According to r²SCAN, BaY2GeN4 [Cmcm] has a rigidity modulus of 85.0 GPa, an E of 211 GPa, a Poisson's ratio σ of 0.24, a ρ_calc of 5.95 g/cc, a bulk modulus of elasticity of 134 GPa and a universal anisotropy index A^U of 0.15.